Computed values

1. cubic zirconium carbide (100)/trigonal lanthanum oxide (0001): r²SCAN+rVV10 (remark: this method failed a lab check: work of separation) work of separation 1.39 J/m2
2. F-43m CdS(110) on F-43m InAs(110): r²SCAN+rVV10 work of separation 1.20 J/m2, smallest atom-to-atom distance between the two slabs 2.56 Å, interface dipole energy 0.25 eV